- TiNb3S6 in #51: r2SCAN+rVV10 bulk modulus K 99 GPa
- ThZnAsN in #129: r2SCAN+rVV10 bulk modulus K 87 GPa
- Mg22SnTe24 in #38: r2SCAN+rVV10 bulk modulus K 35 GPa
- nickel chromate (NiCrO4) in #63: r2SCAN+rVV10 bulk modulus K 92 GPa
- KPtBi in I4/mmm: r2SCAN+rVV10 bulk modulus K 27 GPa
- YSc4SbAs4 in I4/m: r2SCAN bulk modulus K 83 GPa
- ZrCoSi in #189: PBEsol bulk modulus K 187 GPa
- Ni2Mo3O8 in #186: r2SCAN+rVV10 bulk modulus K 197 GPa
- lead metaborate (PbB2O4) in #13: r2SCAN bulk modulus K 57 GPa
- LiC6H4O3N·H2O in #14: r2SCAN+D4 bulk modulus K 24 GPa
- orthorhombic perovskite cadmium titanate in #62: r2SCAN+U bulk modulus K 210 GPa [measured: bulk modulus = 212 GPa (perovskite, isotropic aggregate)]
- TiSn3Ge4O12 in #2: r2SCAN bulk modulus K 36 GPa
- Ti2Co3Si in #194: PBEsol bulk modulus K 222 GPa
- GdIn3Ga8F36 in #147: r2SCAN bulk modulus K 37 GPa
- LaRuIrSi2 in I-4m2: r2SCAN bulk modulus K 141 GPa
- Mo3ZnSi5 in #5: r2SCAN bulk modulus K 208 GPa